DFT results

Sb2Ti4O11 (space group C2/m) was studied in CAM-B3LYP, where its calculated E_gap equals 6.2 eV.